DFT results

PBEsol + transition-state theory with r²SCAN vibrations run on IrAl (Pm3̄m), exactly stoichiometric (remark: the same calculation in r2SCAN missed its lab check on diffusion in compounds; pairs of vacancies form at almost no cost in this crystal; a lower path may exist) finished: Arrhenius activation energy at 300 °C of the net-transport (not tracer) diffusivity of Ir = 3.34 eV, log10 of the net-transport (not tracer) diffusivity of Ir in cm²/s at 100 °C = -48.0, log10 of the net-transport (not tracer) diffusivity of Ir in cm²/s at 300 °C = -32.3, log10 of the net-transport (not tracer) diffusivity of Ir in cm²/s at 400 °C = -27.9, prefactor of the net-transport (not tracer) diffusivity of Ir = 0.001 cm²/s
DD-r²SCAN run on bixbyite In2O3 (Ia-3), N on O's site next to a vacancy of In, on the In site with 6 O neighbours at a mean 2.19 Å, net spin 1 μB at charge +3 and 0 μB at charge +2 (remark: it has rearranged away from the named sites; one charge is never the lowest (negative U); the same atoms are lower as another defect; such values missed their lab check) finished: relaxation energy (charge +3, from the geometry of charge +2) = 1.05 eV, Huang Rhys factor (charge +3, from the geometry of charge +2) = 33, effective phonon energy (charge +3, along the +3/+2 configuration coordinate) = 27 meV, relaxation energy (charge +2, from the geometry of charge +3) = 1.16 eV, Huang Rhys factor (charge +2, from the geometry of charge +3) = 34, effective phonon energy (charge +2, along the +3/+2 configuration coordinate) = 31 meV
DFT (r2SCAN) run on α-quartz silicon dioxide (P3₂21), Ge_Si–C_Si center, lowest formation energy configuration for each q (remark: not checked against measurements) finished: relaxation volume (charge +1, Fermi level at the valence band top) = -11.6 Å³, relaxation volume (charge +1, Fermi level at the conduction band bottom) = 3.3 Å³
DFT (PBEsol) run on SiC (P63mc), wurtzite structure, in tension along [10-10], other stresses relaxed (remark: the same calculation in r2SCAN missed its lab check) finished: ideal tensile strength (first peak of the true stress) = 54.6 GPa